ZnBe2Se3 (space group Cc), (010) surface, ending in ZnBeSe over Se | r²SCAN | surface energy per unit area 0.50 J/m^2
(111) L21 Ni₂HfAl surface, top layer half a plane of Al, then Ni | r²SCAN | surface energy per unit area 2.25 J/m^2
(010) Ba₅TeSe₄ surface (space group Immm, orthorhombic), top layer Ba₅TeSe₄, then Ba₅TeSe₄ | r2SCAN+rVV10 | surface energy per unit area 0.41 J/m^2
(001) UReC₂ surface (space group Pnma, orthorhombic), top layer C, then U | r²SCAN | surface energy per unit area 2.45 J/m^2